Simulation summary

formula; system; theory; remark; result
non-crystalline InGaZnO4 formed by cooling at 270 kelvin per picosecond; "Zn atom (bonded to 4 O; 3.00 Å from the defect) at interstitial H (charge -1; as a hydroxyl; nearest metals Ga at 2.4 Å, In at 2.6 Å, In at 2.6 Å, Zn at 3.0 Å and Ga at 3.2 Å)"; r²SCAN; "such values missed their lab check; a learned potential made the glass; it may ionize in a larger cell; metals trap two of the electrons, and in HSE06 such forms are almost never as stable as charge +1; includes a lasting rearrangement of the glass"; "quadrupole coupling C_Q of ⁶⁷Zn 19.5 MHz; field-gradient asymmetry η 0.22"
a-GaZnO (Ga:Zn = 1:5); "Zn atom (bonded to 4 O; 2.86 Å from the defect) at interstitial H (charge +1; as a hydroxyl; nearest metals Ga at 2.3 Å, Zn at 2.6 Å, Ga at 2.7 Å, Zn at 2.9 Å and Zn at 3.1 Å)"; HSE06 on r²SCAN geometries; "such values missed their lab check; a learned potential made the glass"; quadrupole coupling C_Q of ⁶⁷Zn 6.7 MHz
amorphous multicomponent oxide with In, Ga and Zn cations in a mole ratio of 1:3:6; "Zn atom (bonded to 4 O and 1 H; to 5 O without the defect; 2.05 Å from the defect) at an O vacancy holding one H (charge +1; as H on metal; the missing O was bonded to 2 Ga and 2 Zn; nearest metals Ga at 1.8 Å, Ga at 2.3 Å, Zn at 2.3 Å, Zn at 2.5 Å and Zn at 3.2 Å)"; LAK on r²SCAN geometries; "such values missed their lab check; a learned potential made the glass"; quadrupole coupling C_Q of ⁶⁷Zn -22.9 MHz
amorphous multicomponent oxide with In, Ga and Zn cations in a mole ratio of 1:1:2; "Zn atom (bonded to 4 O; to 5 O without the defect; 2.04 Å from the defect) at an O vacancy (charge 0; the missing O was bonded to 1 Ga and 3 Zn; nearest metals Ga at 1.4 Å, Zn at 1.7 Å, Zn at 2.0 Å, Zn at 2.2 Å and In at 2.9 Å)"; r²SCAN; "such values missed their lab check; a learned potential made the glass"; "quadrupole coupling C_Q of ⁶⁷Zn -27.8 MHz; field-gradient asymmetry η 0.84"
a-InZnO (In:Zn = 1:3); "Zn atom (bonded to 3 O; to 4 O without the defect; 1.68 Å from the defect) at an O vacancy (charge 0; the missing O was bonded to 1 In and 3 Zn; nearest metals Zn at 1.7 Å, In at 1.9 Å, Zn at 1.9 Å, Zn at 2.2 Å and Zn at 3.0 Å)"; HSE06 on r²SCAN geometries; "such values missed their lab check; a learned potential made the glass; it may ionize in a larger cell"; quadrupole coupling C_Q of ⁶⁷Zn 16.9 MHz
a-InZnO (In:Zn = 1:1); "Zn atom (bonded to 4 O; 2.60 Å from the defect) at an O vacancy holding one H (charge +1; as H on metal; the missing O was bonded to 3 In and 1 Zn; nearest metals In at 2.0 Å, In at 2.3 Å, In at 2.5 Å, Zn at 2.6 Å and Zn at 2.6 Å)"; LAK on r²SCAN geometries; "such values missed their lab check; a learned potential made the glass; the sign means little, as η is near 1"; quadrupole coupling C_Q of ⁶⁷Zn -18.5 MHz
a-GaZnO (Ga:Zn = 1:1); "Zn atom (bonded to 4 O; 3.82 Å from the defect) at interstitial H (charge +1; as a hydroxyl; nearest metals Ga at 2.4 Å, Ga at 2.4 Å, Ga at 2.9 Å, Ga at 3.1 Å and Ga at 3.7 Å)"; LAK on r²SCAN geometries; "such values missed their lab check; a learned potential made the glass"; quadrupole coupling C_Q of ⁶⁷Zn -13.4 MHz
a-GaZnO (Ga:Zn = 1:2); "Zn atom (bonded to 4 O; 3.13 Å from the defect) at an O vacancy (charge +2; the missing O was bonded to 2 Ga and 2 Zn; nearest metals Zn at 1.6 Å, Zn at 2.1 Å, Ga at 2.4 Å, Ga at 2.9 Å and Zn at 3.1 Å)"; HSE06 on r²SCAN geometries; "such values missed their lab check; a learned potential made the glass; includes a lasting rearrangement of the glass"; quadrupole coupling C_Q of ⁶⁷Zn -10.5 MHz